Computed values

When a free-standing (111) film of 3 cation layers cut from polar orthorhombic (Pca21) HfO2 (polar axis c, with 4 H2O taken up on each face per 45 Å² cell) is calculated with r2SCAN on r2SCAN+rVV10 geometries (remark: not checked against measurements; some molecules are loosely bound and turn easily; sensitive to the arrangement of H), the difference in vacuum energy level, positively poled face minus negatively poled face is -2.46 eV.
We ran LDA on r2SCAN+rVV10 geometries on a free-standing ZrO₂ slab (parent phase: polar orthorhombic Pca21, orientation: (011), cation layers: 8) (polarized along c, with OH⁻ and H⁺ bound to the positive and negative surfaces respectively, each at a coverage of 2 per 38 Å²) (remark: not checked against measurements; sensitive to the arrangement of H) and found that its difference in vacuum energy level, positively poled face minus negatively poled face is 0.51 eV.
We ran r2SCAN on r2SCAN+rVV10 geometries on a free-standing (001) film of 6 cation layers cut from polar orthorhombic (Pca21) Hf0.5Zr0.5O2 (polar axis c, Hf and Zr in alternate planes, with 2 × (OH⁻ added on the positive face and H⁺ added on the negative face) per 26 Å² cell, faces named by its polarization as cut) (remark: not checked against measurements; the film left that phase as it relaxed, and what it became depends on the search; sensitive to the arrangement of H) and found that its difference in vacuum energy level, positively poled face minus negatively poled face is 0.00 eV.